compound, space group, system, method, workfunction [eV]
(0001)-oriented Co3 Mn2 surface, "R3̄m, No. 166", -, DFT-r2SCAN, 3.7
ThCr2Si2-type BaPd2As2, I4/mmm, (105) surface, DFT-r2SCAN, 3.0
(0001)-oriented Os3 Si1 U2 surface, "P6₃/mmc, No. 194", -, DFT-r2SCAN, 3.2
Fe2CoSb3, P63/mmc, (10-10) surface, DFT-r2SCAN, 4.7
(213̄1)-oriented Co3 Ni1 Ta2 surface, "R3̄m, No. 166", -, DFT-r2SCAN, 4.2
(015)-oriented Mn1 N3 Th2 surface, "Immm, No. 71", -, DFT-PBEsol, 2.5
(201)-oriented Hf5 N5 Ti1 surface, "C2/m, No. 12", -, DFT-r2SCAN, 2.7
(111)-oriented Co1 Fe1 Ir2 surface, "I4̄m2, No. 119", -, DFT-r2SCAN, 4.8
(110)-oriented Cu1 Rh1 Ta1 surface, "Cmcm, No. 63", -, DFT-r2SCAN, 3.8
(112̄2)-oriented Co3 Mn1 Ta2 surface, "P6₃/mmc, No. 194", -, r2SCAN+rVV10, 4.5
AgNiPd3Se4, P21, "(100) surface, no spin", DFT-r2SCAN, 4.9
(112̄0)-oriented Al1 Au4 Sc2 Zn1 surface, "P3̄m1, No. 164", -, DFT-r2SCAN, 4.4